Calculated properties

DFT-PBEsol predicts that MgAlGaSnAs4 (I-4, No. 82) has a hole effective mass (harmonic mean over directions) of 0.139 m₀, a Hill-averaged shear modulus G_H of 28.98 GPa, a VRH-averaged elastic modulus E of 74.89 GPa, a highest Gamma-point phonon wavenumber of the calculated cell of 328.8 cm⁻¹, a formation energy referenced to the I-42m phases of MgGa2SnAs4 and MgAl2SnAs4 of 1.320 meV atom⁻¹ and a Poisson's ratio (Voigt–Reuss–Hill average) of 0.292.